We ran DFT (r2SCAN) on substitutional titanium on the calcium site in SnCaO3 (R-3) (1 out of 8) (remark: doubtful: differences from other cells or methods may come from unequal k-meshes, smearings or other settings) and found that its largest local magnetic moment (spin contribution) is 1.383 μ_B.

When a neutral selenium-site vacancy (next to 1 Ti and 2 Zr) in a sheet of Ti2ZrSe6 (27-site supercell) is calculated with hybrid DFT (HSE06), the E_vac − E_CBM is 4.96 eV.